First-principles data

Crystal & Space group & Functional & Heat capacity per unit mass at constant volume and 298 K [J g⁻¹ K⁻¹] \\
\hline
Ga4Al2O9 & P-3c1 & r2SCAN meta-GGA & 0.552 \\
Ca$_{2}$O$_{12}$Si$_{4}$Zr & P2$_{1}$/m, #11 & r2SCAN meta-GGA & 0.667 \\
σ-Ni$_{2}$O$_{7}$P$_{2}$ & - & r2SCAN+U & 0.614 \\
SeSr$_{3}$Te$_{2}$ & Immm, #71 & r2SCAN+rVV10 & 0.245 \\
CoFeO$_{5}$P & Pnma, #62 & r2SCAN+U & 0.610 \\
AlKO$_{4}$Si & P31c, #159 & r2SCAN meta-GGA & 0.745 \\
gunningite (ZnSO$_{4}$·H$_{2}$O) & - & r2SCAN meta-GGA & 0.713 \\
B$_{6}$HoO$_{18}$ScSr$_{6}$ & R$\bar{3}$, #148 & r2SCAN meta-GGA & 0.499 \\
Ta2Co2GaSb & I-42d & r2SCAN meta-GGA & 0.206 \\
Br$_{6}$K$_{4}$Mn & R$\bar{3}$c, #167 & r2SCAN+U+rVV10 & 0.389 \\
SSc$_{2}$Se$_{2}$ & Immm, #71 & r2SCAN meta-GGA & 0.415 \\
vacancy-ordered double perovskite Cl$_{6}$Cs$_{2}$Sn & - & r2SCAN+rVV10 & 0.357 \\
vimsite (B$_{2}$CaH$_{4}$O$_{6}$) & - & r2SCAN meta-GGA & 0.979 \\
LuCu2O4 & C2/c & r2SCAN meta-GGA & 0.368 \\
Cu$_{2}$S$_{4}$SnZn & I$\bar{4}$2m, #121 & r2SCAN meta-GGA & 0.414 \\
Cd$_{2}$Na$_{4}$O$_{10}$Si$_{3}$ & C2/c, #15 & r2SCAN meta-GGA & 0.616 \\
MoN$_{3}$Sr & P1, #1 & r2SCAN meta-GGA & 0.411 \\
GeN$_{4}$SiZn$_{2}$ & I$\bar{4}$2m, #121 & r2SCAN meta-GGA & 0.463 \\
SrSbF5 & Pbcm & r2SCAN meta-GGA & 0.505 \\
Hf$_{3}$O$_{8}$Zr & I$\bar{4}$2m, #121 & r2SCAN meta-GGA & 0.300 \\
CaO$_{3}$Pt & Pnma, #62 & r2SCAN meta-GGA & 0.341 \\
Ba$_{2}$InSe$_{5}$Tm & Cmc2$_{1}$, #36 & r2SCAN+rVV10 & 0.228 \\
BO$_{3}$S$_{3}$Sm$_{3}$ & P$\bar{1}$, #2 & r2SCAN meta-GGA & 0.326 \\
Dy$_{2}$O$_{4}$Sr & Pnma, #62 & r2SCAN meta-GGA & 0.308 \\
Ag$_{2}$MgMnO$_{4}$ & P2/m, #10 & r2SCAN+U & 0.427 \\
In$_{6}$O$_{9}$PtSi$_{2}$ & Fm$\bar{3}$m, #225 & r2SCAN meta-GGA & 0.324 \\
LiNaTe & Pnma, #62 & r2SCAN+rVV10 & 0.442 \\
CaYBiSe4 & P2/m & r2SCAN+rVV10 & 0.258 \\
Cl$_{6}$Cs$_{2}$CuMn & P4/nmm, #129 & r2SCAN+U+rVV10 & 0.401 \\
KLaP$_{2}$S$_{6}$ & P2$_{1}$/c, #14 & r2SCAN meta-GGA & 0.498 \\
RhSnTe & P2$_{1}$/c, #14 & r2SCAN meta-GGA & 0.205 \\
NbO$_{5}$Sb & C2/c, #15 & r2SCAN meta-GGA & 0.433 \\